- B1 HfN, chlorine at the nitrogen position, 1 in 27: PBEsol (remark: doubtful) energy of substitution 5.17 eV
- hexagonal Pt2B (platinum boride) (P63/mmc), titanium at the platinum position, 1 in 16: HSE06 energy of substitution -1.40 eV
- tetragonal HfFeAl5 intermetallic (P4/mmm), molybdenum at the iron position, 1 in 4: PBEsol energy of substitution 1.86 eV
- PuS (Fm-3m), Se substituting for S, 1 in 16: PET-OMat-S (machine-learned potential) energy of substitution 0.60 eV
- B11 TiAg, tungsten at the titanium position, 1 in 16: MS-PBEl (remark: doubtful: it includes the strain energy of another functional's geometry) energy of substitution 1.24 eV
- tetragonal Sr3Mg2 intermetallic (P4/mbm), calcium at the strontium position (4-fold site), 1 in 18: r²SCAN+SOC (remark: doubtful: it includes the strain energy of another functional's geometry) energy of substitution 0.03 eV
- Y4SiGeTe2 (P2/m), As substituting for Te (site 1 of 2), 1 in 8: HSE06 energy of substitution 0.85 eV
- hexagonal Y2RhSi3 (yttrium rhodium silicide) (P63/mmc), calcium at the yttrium position (next to 12 Si), 1 in 8: r2SCAN energy of substitution 1.06 eV
- rhombohedral PtB (platinum boride) (R-3m), chlorine at the boron position, 1 in 14: PET-MAD-S 1.6 (machine-learned potential) energy of substitution 3.46 eV
- tetragonal Ag4SSe (P4mm), lead at the silver position, 1 in 16: HSE06 (remark: doubtful: it includes the strain energy of another functional's geometry) energy of substitution 0.82 eV
- rhombohedral RbTlI2 (rubidium thallium iodide) (R3m), mercury at the thallium position, 1 in 7: HSE06 energy of substitution 1.73 eV
- tetragonal Co2ZrSi2 (cobalt zirconium silicide) (I4/mmm), indium at the cobalt position, 1 in 10: PET-OMat-S (machine-learned potential) energy of substitution 3.25 eV
- cubic NiSeS (P213), palladium at the nickel position, 1 in 8: optB88-vdW (remark: doubtful: it includes the strain energy of another functional's geometry) energy of substitution 0.20 eV
- Ba3Cu4P4 (P-3m1), Zr substituting for Ba (site 2 of 2), 1 in 9: PBEsol (remark: doubtful: this method may have relaxed the cell to another structure than the given one) energy of substitution 0.30 eV
- orthorhombic Ni5B3 (nickel boride) (Fmmm), gold at the nickel position (4-fold site), 1 in 20: optB88-vdW (remark: doubtful: it includes the strain energy of another functional's geometry) energy of substitution 2.71 eV
- cubic RbKHgTe (rubidium potassium mercury telluride) (F-43m), lithium at the potassium position, 1 in 8: HSE06 (remark: doubtful: it includes the strain energy of another functional's geometry) energy of substitution 0.60 eV
- ZnTe (F-43m), Si substituting for Zn, 1 in 16: HSE06 energy of substitution 2.97 eV
- cubic SiC2N4 (Pn-3m), copper at the silicon position, 1 in 4: r2SCAN (remark: doubtful: it includes the strain energy of another functional's geometry) energy of substitution 7.43 eV
- ZrNiCuAl (F-43m), Ga substituting for Al, 1 in 8: BLYP (remark: doubtful: it includes the strain energy of another functional's geometry) energy of substitution 0.57 eV
- VPt3S8 (P-3m1), Fe substituting for Pt (site 1 of 2), 1 in 9: vdW-DF-cx (remark: doubtful: it includes the strain energy of another functional's geometry) energy of substitution 0.12 eV
- nevskite (BiSe), cadmium at the bismuth position (site 2 of 3), 1 in 18: LDA (remark: doubtful) energy of substitution -0.10 eV
- tetragonal Hf2Fe2Zn intermetallic (P4/mbm), copper at the iron position, 1 in 12: HSE06 (remark: doubtful: it includes the strain energy of another functional's geometry) energy of substitution -0.49 eV
- hexagonal LaPtPdIn intermetallic (P-6m2), nickel at the platinum position, 1 in 8: HSE06 energy of substitution 1.48 eV
- orthorhombic Ti7VSi8 (titanium vanadium silicide) (Pmmm), manganese at the titanium position (site 5 of 5), 1 in 14: vdW-DF-cx (remark: doubtful: it includes the strain energy of another functional's geometry) energy of substitution 0.96 eV
- cubic ScNi2Sb (scandium nickel antimonide) (Fm-3m), gallium at the antimony position, 1 in 8: PBEsol energy of substitution -0.04 eV
- stannite-type Cu2HgGeS4, selenium at the germanium position, 1 in 5: PET-OMat-S+D3(BJ) (machine-learned potential) energy of substitution 2.48 eV
- tetragonal Ir2AuZn3 intermetallic (P4/mmm), indium at the zinc position (next to 4 Au, 4 Ir and 6 Zn), 1 in 12: r²SCAN+SOC (remark: doubtful: it includes the strain energy of another functional's geometry) energy of substitution 0.41 eV
- tetragonal Ag2Cu2TiS4 (silver copper titanium sulfide) (I-42m), hafnium at the titanium position, 1 in 4: HSE06 (remark: doubtful: it includes the strain energy of another functional's geometry) energy of substitution -0.05 eV
- phi-AgIn2, copper at the silver position, 1 in 8: HSE06 energy of substitution 0.07 eV
- monoclinic Pd6Al5 intermetallic (C2/m), copper at the palladium position (13-fold site), 1 in 18: r²SCAN-L (remark: doubtful: it includes the strain energy of another functional's geometry) energy of substitution 1.11 eV
- theta-TaN (P-6m2), Re substituting for Ta, 1 in 18: r²SCAN+rVV10 energy of substitution 3.79 eV
- tetragonal Ni5GeS2 (I4/mmm), oxygen at the sulfur position, 1 in 8: r2SCAN (remark: doubtful: it includes the strain energy of another functional's geometry) energy of substitution 0.25 eV